First-principles data

Calculations on a defect pair of a lattice vacancy and substitutional vanadium in Ru (in the lowest form on its migration path) with r²SCAN (remark: a rival form or path lies close; the same calculation in PBEsol missed its lab check) yield a V_rel of -4.4 Å³.

With GGA-PBEsol, we obtain for the Σ37 (750)[001] symmetric tilt grain boundary in fcc Rh (remark: the same calculation in r2SCAN missed its lab check) a grain boundary energy of 1.638 J/m².

With RPBE, we obtain for He bound to a monovacancy in Ni in Fm-3m, No. 225 (ferromagnetic, He next to 12 Ni) (remark: rough, from a coarse k-mesh) a V_rel of 0.7 Å³.

Calculations on an isolated neutral Cl–Pt atom pair (lowest electronic state found, relative to the separate atoms) with scalar-relativistic PBE0 (remark: not checked against measurements) yield an interatomic potential at 0.3 Å of 7712.1 eV, an interatomic potential at 0.35 Å of 5176.2 eV, an interatomic potential at 0.4 Å of 3585.0 eV, an interatomic potential at 0.45 Å of 2532.4 eV, an interatomic potential at 0.5 Å of 1828.5 eV and an interatomic potential at 0.6 Å of 1018.5 eV.

With LAK on r2SCAN geometries, we obtain for a Zn atom (bonded to 4 O; 3.46 Å from the defect) at an O vacancy (charge 0; the missing O was bonded to 4 Zn; nearest metals Zn at 1.5 Å, Zn at 1.8 Å, Zn at 2.0 Å, Zn at 2.4 Å and Zn at 3.2 Å) in In-Zn-O in the amorphous phase (In:Zn at. ratio 1:5) (remark: such values missed their lab check; a learned potential made the glass) a ⁶⁷Zn C_Q of -18.3 MHz.

With PBE0-D3(BJ)/SMD//B3LYP-D4, we obtain for the aqueous cleavage of the Sn-O bond of Sn(CH3)(OH)2-OSn(OH)2CH3 (a cluster model of a tin-oxo resist) by Cl⁻ (3 further explicit waters, etchant at 1 mol/L, a path on which the metal first binds the new group) (remark: this method missed its lab check; the change with temperature is unreliable; the metal has fewer neighbors than in many solids, so may react far more easily than its film; the metal may hold too few waters; ωB97M-V's barriers on metals are below measured ones; forms with a further bridge, which can be much lower, were left out) a common logarithm of the transition-state theory (TST) rate per bond per second in 1 molar etchant at 80 °C of 9.0.

Calculations on the In_Mo defect in 2H-MoTe2 with r2SCAN+rVV10 with HSE06 band edges (remark: a charge may not be stable; this method missed its lab check) yield an acceptor ionization energy (0/-) of 0.56 eV, a trap depth Ec − Et (0/-) of 0.62 eV, a trap level Et − Ev (-/2-) of 1.00 eV and a trap depth Ec − Et (-/2-) of 0.19 eV.

Calculations on gaseous [MgMe2]2 with PBE0-D3(BJ) yield a shortest Mg-C bond length (center to ligand) of 2.083 Å, a longest center-to-ligand Mg-C distance of 2.244 Å, a q_IAO of the central Mg of 1.46 e, a Bader partial charge on the Mg centre of 1.63 e and a distance between the two central atoms of 2.709 Å.

Calculations on the reaction SiCl2CH3* → SiClCH3* + Cl* on Si-terminated TiSi(210) (axes b < c < a) with rev-vdW-DF2 (remark: not checked against measurements) yield a reaction energy with each species adsorbed separately of 0.02 eV.

Calculations on the Ge_Si-C_N complex in β-Si3N4 (charge -1, C1 symmetry, local vibrational mode: the only one) with r²SCAN yield an ω_harm of 1196 cm^-1 and a harmonic vibrational wavenumber after ¹²C → ¹³C isotopic substitution of the defect's C of 1161 cm^-1.

Calculations on the Na_i defect in 4H-SiC with HSE (remark: a lower state may be missing; this method missed its lab check) yield a max. stable charge state q of 1 e and a lower end of the stable charge-state range of 0.00 e.

Calculations on gaseous CrO2H(OiPr)⁺ (doublet, rearranged, cation of: hydrido(isopropoxo)dioxochromium) with ωB97X-D3(BJ) yield a d_min(Cr–O) of 1.514 Å and a d_min(Cr–H) of 2.466 Å.